DFT results

Crystal, Symmetry, Case, Functional, Spin density integrated over the atom's Voronoi cell [electrons], Local s-channel spin population (PAW-sphere projection) [electrons], PAW-sphere p spin population of the atom [electrons], d-orbital spin population in the atom's PAW sphere [electrons]
4H-SiC, P6₃mc, "Be–O defect pair (Be_Si–Oᵢ), 4H polytype, charge -1, spin 1/2, on the quasi-cubic site of Si, about Cs symmetry, nucleus: Si with 1 O at 1.67 Å and 3 C at 1.83 to 1.87 Å, 2.49 Å from the atom with the most spin", HSE, 0.015, 0.005, 0.003, 0.006